First-principles data

Task: estimate the HSE06 ΔSCF on r2SCAN+rVV10 geometries result for a surface Zr atom (bonded to 6 O, and to Cl of the adsorbate; 1.6 Å below the adsorbate-free surface's top heavy atom) beside the adsorbed product of the step O-HfCl3* + H2O → O-HfCl2(OH)* + HCl (earlier: HfCl4 binds at O-H and loses Cl as HCl) on hydroxylated monoclinic ZrO2(-111), with 4.5 bridging OH per nm² (coverage 0.75 per nm²) (remark: its lab check passed, but had no case like this; its calibration, in a metal, may not carry over; the product may have lower forms; less sure for a transition metal in a compound).
Answer: core-level Zr 3d5/2 binding energy (from the vacuum level of the adsorbate-free surface, calibrated to one measured line) 185.95 eV